Calculated properties

| Formula | Symmetry | System | Theory | Remark | Result |
|---|---|---|---|---|---|
| m-phase HfO$_2$(001) contacted on both sides by Ti$_3$AlC(001) | - | Hf atom (bonded to 6 O at 2.04 to 2.47 Å and 1 H at 2.05 Å; bonded to the added H; 2.9 Å into the monoclinic HfO2(001) from the electrode's outer plane) at interstitial H (1.8 Å into the monoclinic HfO2(001) from the electrode's outer plane) in a stack | LAK ΔSCF on r2SCAN geometries | atoms' shifts narrowly missed their lab check; one small model of the interface; the stack's own moments are left out; a final state screened by an electron from the metal, up to 1 eV under the poorly screened one; the oxide's binding energies are probably too high | ΔBE (Hf 4f, Fermi-referenced solid minus vacuum-referenced HfF$_4$ gas) -8.44 eV |
| 4H-silicon carbide | P6$_3$mc | aluminum dopant on a silicon site next to a chlorine dopant on a carbon site, 4H polytype, charge +1, spin 1/2, on the hexagonal site of C and the hexagonal site of Si, about Cs symmetry, nucleus: Al with 3 C at 1.91 Å and 1 Cl at 2.30 Å, part of the defect, 3.88 Å from the atom with the most spin | HSE06 | the isotropic part lacks core polarization | isotropic hyperfine parameter a for ²⁷Al 0.72 MHz; ²⁷Al anisotropic hyperfine constant b (A∥ = a + 2b) 0.11 MHz |
| aqueous HfF$_3$-OHf(OH)$_3$ + H$_2$O$_2$ reaction (Hf–O cleaved, etchant O–O bond preserved, HfO$_2$ cluster model) | - | 1 M etchant, 3 more waters treated explicitly, bond from the metal to the incoming group forms first | LC-ωPBE-D3(BJ)/SMD//B3LYP-D4 | this method missed its lab check; the change with temperature is unreliable; the metal has fewer neighbors than in many solids, so may react far more easily than its film; the metal may hold too few waters; ωB97M-V's barriers on metals are below measured ones; forms with a further bridge, which can be much lower, were left out | log10(k$_{Eyring}$/s⁻¹) per bond at 80 °C with 1 mol/L etchant 3.3 |
| silver interstitial in amorphous Si$_4$O$_5$N$_2$ | - | charge q = +1, E$_F$ − E$_{VBM}$ = E$_g$/2, mean of the per-cell minimum-energy sites | DD-PBE0 on r2SCAN geometries | not checked against measurements; a learned potential made the glass | solution energy relative to a free silver atom -1.05 eV |
| baddeleyite-type hafnium oxide | - | silicon dopant on a hafnium site next to a tungsten dopant on a hafnium site, net spin moment: 1 μB for charge +3, 0 μB for charge +2 | DD-r2SCAN | the same atoms are lower as another defect; the host itself traps this carrier about as well | charge-state transition level (3+/2+) referenced to the VBM 0.69 eV; charge-state transition level (3+/2+) under the CBM 5.89 eV |
| amorphous indium zinc oxide with an atomic In:Zn ratio of 1:1 | - | O atom (bonded to 4 In; 3.28 Å from the defect) at interstitial H (charge -1; as a hydroxyl; nearest metals In at 2.6 Å, In at 2.7 Å, In at 3.2 Å, In at 3.2 Å and In at 3.4 Å) | r2SCAN | such values missed their lab check; a learned potential made the glass; it may ionize in a larger cell; metals trap two of the electrons, and in HSE06 such forms are almost never as stable as charge +1 | NQCC C_Q for ¹⁷O -2.23 MHz; asymmetry parameter of the nuclear quadrupole interaction 0.89 |
| wz-AlN:Mg,Mo with 6.25% Mg and 2.08% Mo as percentages of all cation sites | - | relaxed lattice parameters and positions (zero stress), one Al$_{44}$Mg$_3$MoN$_{48}$ SQS, no configurational averaging | HSE06 on r2SCAN+rVV10 geometries | this method missed its lab check | calculated band gap (counting any defect levels) 2.32 eV |
| gaseous HfCpCl2 | - | name: dichloro(cyclopentadienyl)hafnium | binary-encounter-Bethe (BEB) theory on G0W0 levels//ωB97X-D3(BJ) | not checked against measurements | peak electron-impact total ionization cross section (TICS) 23.3 Å²; electron impact energy at maximum σ$_{ion}$ 68 eV |